First-principles data

## (101)-oriented BaAg surface (Pnma), terminated by Ba over Ba and Ag
r2SCAN results
half the trace of the surface stress tensor (tensile positive): 0.7 N/m

## SrGaAlS₄ (P4/nbm), lithium replacing strontium
r2SCAN with HSE06 band edges results
remark: further charges may be stable
0–0 transition energy for electron capture starting from charge state 0: 2.99 eV
Franck–Condon shift for electron capture at charge 0: 0.58 eV
mean phonon energy ħω for electron capture at q = 0: 34 meV
Huang–Rhys factor (lower bound) for electron capture in the 0 charge state: 16.9
classical NMP barrier (e⁻ capture, initial charge state 0): 2.49 eV
photoluminescence peak energy for radiative recombination of a conduction-band electron with the defect in charge state 0: 2.41 eV